{"formula": "Nb5Ge", "sg": "Cmmm, #65", "case": "(0 1 0) facet, NbGe-terminated, with Nb beneath and, on the other side, Nb-terminated, with Nb and Nb beneath", "xc": "r2SCAN", "mean surface energy [J/m²]": 1.85, "mean tensile surface stress averaged over directions [N/m]": 3.4}
{"formula": "VRuAs", "sg": "F-43m, #216", "case": "(1 1 1) facet, As-terminated, with Ru beneath and, on the other side, V-terminated, with Ru beneath", "xc": "r2SCAN", "mean surface energy [J/m²]": 1.96, "mean tensile surface stress averaged over directions [N/m]": -0.3}
{"formula": "Mn3ZnC", "sg": "Pm-3m, #221", "case": "(1 1 0) facet, terminated by 2 Mn, with MnZnC beneath and, on the other side, MnZnC-terminated, with 2 Mn beneath", "xc": "r2SCAN", "mean surface energy [J/m²]": 2.08, "mean tensile surface stress averaged over directions [N/m]": 1.4}
{"formula": "Hg4Te2SeS", "sg": "I-42m, #121", "case": "(1 1 0) facet, Hg2Te2-terminated, with Hg2SeS beneath and, on the other side, Hg2SeS-terminated, with Hg2Te2 beneath", "xc": "r2SCAN+rVV10", "mean surface energy [J/m²]": 0.27, "mean tensile surface stress averaged over directions [N/m]": 0.3}
{"formula": "MnFeSi", "sg": "P-62m, #189", "case": "(11-20) facet, Fe-terminated, with 2 Mn beneath and, on the other side, terminated by 2 Fe, with 3 Si beneath", "xc": "r2SCAN", "mean surface energy [J/m²]": 2.25, "mean tensile surface stress averaged over directions [N/m]": 0.8}
{"formula": "SrAlB3O7", "sg": "Cmme", "case": "(010) surface, ending in SrO over B and, on the other side, ending in B over O", "xc": "r2SCAN", "mean surface energy [J/m²]": 1.29, "filled surface states above valence top [eV]": 0.50, "mean tensile surface stress averaged over directions [N/m]": 0.7}
{"formula": "ordered Hf0.5Ti0.5As", "sg": "P63mc, #186", "case": "(10-11) facet, Ti-terminated, with As beneath and, on the other side, As-terminated, with Ti and As beneath", "xc": "r2SCAN", "mean surface energy [J/m²]": 1.30, "mean tensile surface stress averaged over directions [N/m]": 0.8}
{"formula": "CaZn2Ge2", "sg": "I4/mmm, #139", "case": "(1 0 1) facet, Ca-terminated, with Zn beneath and, on the other side, Zn-terminated, with Ge beneath", "xc": "r2SCAN", "mean surface energy [J/m²]": 0.82, "mean tensile surface stress averaged over directions [N/m]": 1.3}
{"formula": "NbO-type WN", "case": "(1 0 0) facet, W2N-terminated, with WN2 beneath and, on the other side, WN2-terminated, with W2N beneath", "xc": "r2SCAN", "mean surface energy [J/m²]": 2.21, "mean tensile surface stress averaged over directions [N/m]": 4.6}
{"formula": "U2Pt2In", "sg": "P4/mbm, #127", "case": "(1 1 0) facet, U-terminated, with 2 In beneath and, on the other side, Pt-terminated, with U2Pt2 beneath", "xc": "r2SCAN", "mean surface energy [J/m²]": 1.41, "mean tensile surface stress averaged over directions [N/m]": 0.9}
{"formula": "Ca5Ag3", "sg": "I4/mcm, #140", "case": "(1 1 0) facet, Ag-terminated, with 2 Ca beneath and, on the other side, Ca4Ag2-terminated, with Ag beneath", "xc": "r2SCAN", "mean surface energy [J/m²]": 0.72, "mean tensile surface stress averaged over directions [N/m]": 0.1}
{"formula": "orthorhombic perovskite BaTiO3", "case": "(1 0 0) facet, TiO2-terminated, with BaO beneath and, on the other side, BaO-terminated, with TiO2 beneath", "xc": "r2SCAN", "mean surface energy [J/m²]": 1.13, "filled surface states above valence top [eV]": 0.79, "mean tensile surface stress averaged over directions [N/m]": 1.9}